trigonal CaLaPd$_2$Cu$_2$ [P$\bar{3}$m1, #164] | DFT (r2SCAN) | real part of the dielectric function at 633 nm: 2.7 | optical dielectric constant (imaginary part, 633 nm): 14